First-principles data

When Ca4GeTe2S3 (space group C2) (-2.4% uniaxial strain along [100]) is calculated with HSE06 hybrid DFT, the longest center-to-vertex distance in the S coordination polyhedron is 3.058 Å and the mean lateral strain ε_lat is 0.516 %. We ran HSE06 hybrid DFT on RuRh3Al4 (space group P4/mmm) and found that its atomic volume is 13 Å³ per atom.